Computed values

1. MgCa₃O₄ [Pmmm]: HSE unit cell dimension a 3.289 Å, unit cell dimension b 4.709 Å, unit-cell edge length c 6.619 Å, volumetric mass density 3.378 g/cc, mean nearest-neighbor separation 2.288 Å